First-principles data

r2SCAN+SOC gives ordered GaP₀.₅Sb₀.₅ (P3m1) ([11̄00] axis strained uniaxially by +1%) a D(E) averaged from about 0.2 eV below to about 0.2 eV above EF of 0.023 states/eV per atom. HISS gives intermetallic Zr₃PdZn₂ (P4/mmm) a D(E) averaged from about 0.2 eV below to about 0.2 eV above EF of 0.701 states/eV per atom. HSE06 predicts that intermetallic AuNi₂Sn (P4/mmm) has an atomic volume of 14.4 Å3/atom. r2SCAN predicts that intermetallic NbV₂ (Fd3̄m) has an atomic volume of 15.1 Å3/atom. r2SCAN gives CaHfN₂ (calcium hafnium nitride) (I4₁/amd) a CBM effective mass of 0.18 mₑ. r2SCAN predicts that PdTe₅ (palladium telluride) (P2/m) (+3.6% shear deformation between [100] and [010]) has a D(E) averaged from about 0.2 eV below to about 0.2 eV above EF of 0.364 states/eV per atom, a total energy per atom referenced to zero strain of 2.501 meV per atom and a shear stress τ of 0.816 GPa. r2SCAN+D3(BJ) predicts that CaMgSe₂ (calcium magnesium selenide) (C2/m) has a direction-averaged hole mass mh (harmonic mean) of 0.447 mₑ. mBEEF predicts that intermetallic HgHf₂Ti (P4/mmm) has a Fermi velocity averaged over the Fermi surface of 2.788 10⁵ m/s. rev-vdW-DF2 gives Y₃LuZr₂P₆ (yttrium lutetium zirconium phosphide) (Amm2) (remark: doubtful: it includes the strain energy of another functional's geometry) an E_mix (ref. Y₂ZrP₃ and Lu₂ZrP₃, both I4/mmm) of 3.225 meV per atom. AM05 predicts that YScP (yttrium scandium phosphide) (I4/mmm) has a D(E) averaged from about 0.4 eV below to about 0.4 eV above EF of 1.150 states/eV per atom. PBEsol predicts that intermetallic Mg₂TiZn₆ (P6/mmm) has an elastic stiffness constant C33 of 129.1 GPa, an elastic stiffness constant C44 of 33.30 GPa, an isotropic Poisson ratio (VRH) of 0.277, a speed of sound (longitudinal, polycrystalline) of 4.911 km s⁻¹, a vt (polycrystal) of 2.729 km s⁻¹ and a Debye characteristic temperature from elastic data of 363.0 K. r2SCAN predicts that Ag₂B₂SeTe₃ (C2) has an atomic volume of 22.9 Å3/atom.